Calculated properties

rev-vdW-DF2 predicts that ordered W₀.₅Mo₀.₅Se₀.₂₅S₀.₂₅Te₁.₅ (Pm, no. 6) has a formation energy per atom of -0.30 eV per atom.
DFT-PBEsol predicts that HfTi2MoN4 (P3m1) has a formation energy per atom of -1.47 eV per atom.
PBE+U predicts that Fe3TeO6 (R-3) has a formation energy per atom of -1.59 eV per atom.
optB88-vdW predicts that GaLiSSe (P6̄m2, no. 187) (remark: doubtful: it includes the strain energy of another functional's geometry) has a formation energy per atom of -0.53 eV per atom.
DFT-PBE gives In3GaN4 (P3m1) a formation energy per atom of 0.00 eV per atom.
r²SCAN+D3(BJ) gives HfIn₂CdO₆ (P6̄m2, no. 187) a formation energy per atom of -2.03 eV per atom.
DFT-PBEsol gives VMnO₄ (Cmmm, no. 65) a formation energy per atom of -2.14 eV per atom.
MACE-MPA-0 (machine-learned potential) predicts that TaTiCa₂O₆ (P4/mmm, no. 123) has a formation energy per atom of -3.12 eV per atom.
DFT-PBE predicts that Ti3V3GeSi2 (P-62m) has a formation energy per atom of -0.54 eV per atom.
DFT-PBEsol gives Mg2CdZnS4 (R-3m) a formation energy per atom of -0.99 eV per atom.
LAK predicts that ZnCd₂Pt (P4/mmm, no. 123) (remark: doubtful: it includes the strain energy of another functional's geometry) has a formation energy per atom of -0.10 eV per atom.
DFT-r2SCAN predicts that ZnTa2O6 (P42/mnm) (remark: doubtful: it includes the strain energy of another functional's geometry) has a formation energy per atom of -2.78 eV per atom.
DFT-PBEsol predicts that GaScO3 (R-3c) has a formation energy per atom of -2.67 eV per atom.
rSCAN gives LiSbS₂ (P4/mmm, no. 123) (remark: doubtful: it includes the strain energy of another functional's geometry) a formation energy per atom of -0.73 eV per atom.
DFT-r2SCAN gives Sn₂CSi₅ (Cmm2, no. 35) a formation energy per atom of 0.35 eV per atom.
PET-OMat-S+D3(BJ) (machine-learned potential) gives ordered Sc₀.₅Al₀.₅N (Cm, no. 8) a formation energy per atom of -1.68 eV per atom.